Simulation summary

compound, method, "d_reactant(In-Cl), leaving ligand [Å]", total Wiberg-Mayer bond order to the dissociating ligand, relaxed force constant of the bond that breaks [N/m], "Q_Bader(L), L = leaving ligand, reactant geometry [e]", unrelaxed electronic dissociation energy [kJ mol⁻¹]
gas-phase reaction InCl2Br → InClBr + Cl, PBE0-D3(BJ), 2.298, 0.92, 228, -0.55, 359